When Co as a dilute alloying solute in rock-salt TiN (space group Fm-3m) is calculated with DFT (r2SCAN) (remark: it replaces Ti), the heat of solution at saturation is 0.94 eV, the change of volume is -0.6 Å³ per solute atom and the solute moment is 2.0 μB.
We ran r2SCAN with HSE06 band edges on zinc-site aluminum (Al_Zn) in ordered Mg0.25Zn0.75Se (space group P-43m) and found that its transition level above valence band (+1/0) is 2.61 eV and its transition level below conduction band (+1/0) is 0.03 eV.
We ran hybrid DFT (HSE06) on the carbon-nitrogen pair (C_O–N_O) in alpha-quartz SiO2 (space group P3221) and found that its net spin moment (charge +1) is 0 μB and its net spin moment (charge 0) is 1 μB.
When the (0001) surface plane of UCoGa (space group P-62m) (terminated by U3Co over Co2Ga3 and, on the other side, terminated by Co2Ga3 over U3Co) is calculated with DFT (r2SCAN), the mean surface energy is 1.88 J/m² and the mean tensile surface stress averaged over directions is 2.1 N/m.